Zn$_2$In$_2$S$_5$, neutral vacancy on the Zn sublattice (site 1 of 2) in a sheet, 36-atom cell | r2SCAN (remark: doubtful: the cell, or its vacuum, may be too small for this result) | height between the outermost atoms: 13.00 Å | mean outward shift of the defect site's first shell of neighbours: 0.337 Å | largest shift of a host atom: 1.057 Å
Ga$_6$Se$_5$S (#8), 2D sheet, 1 layer | HISS | theoretical band gap: 3.33 eV
Ni$_3$Cu$_3$S$_8$ (#166), Li replacing Cu (6-fold site), 1 in 6 | rev-vdW-DF2 | density of states within about 0.4 eV of the Fermi level: 0.642 states/eV per atom
Cu$_2$NiO$_3$ (#59) | MACE-MPA-0 (machine-learned potential) (remark: not the ground state) | volume: 10.2 Å³ per atom
PbCd$_2$Hg$_2$Se$_5$ (#1), neutral vacancy on the Se sublattice (next to 1 Cd, 1 Hg and 2 Pb), 30-atom cell | evGW0@r²SCAN (remark: doubtful: the k-mesh, or the interpolation on it, may be too coarse) | theoretical widest gap near the Fermi level: 0.758 eV | theoretical gap between filled and empty levels: 0.758 eV
LaCr$_4$Se$_8$ (#166), Mn replacing Cr (site 2 of 2), 1 in 8 | PBEsol | lattice constant a: 7.234 Å | lattice constant c: 20.17 Å | mean distance from the doped site to its 6 nearest neighbours: 2.487 Å | change in volume per atom: 0.375 %
HfP$_2$O$_6$Cl$_2$ (#164) | GW (G0W0 from HSE06) | theoretical band gap: 8.21 eV
NbCuAl$_2$ (#123), Co replacing Cu, 1 in 8 | optB88-vdW | density of states within about 0.4 eV of the Fermi level: 0.374 states/eV per atom | spin polarisation near the Fermi level: -14.32 % | net spin moment of the cell: 1.339 μB | largest spin moment on one atom: 1.008 μB
Hf2SnS3Se3 (P3m1), neutral Se-on-S antisite (site 1 of 3), 63-atom cell, from the pure elements | SCAN+rVV10 (remark: doubtful: it includes the strain energy of another functional's geometry) | formation energy: 0.54 eV
Sr2Pd2In3 (C2/m) | r2SCAN | volume: 25.2 Å³ per atom
V$_3$CrSe$_8$ (#166), 2D sheet, 1 layer | r²SCAN+rVV10 | net magnetic moment: 0.45 μB per atom
IrPt4Pd3 (I4/mmm), (100) surface, 3.9 Å film | LDA | work function: 5.72 eV